## GaLiK$_{2}$F$_{6}$ (Fm$\bar{3}$m, #225)
HSE06 results
volume per atom: 13 Å³/atom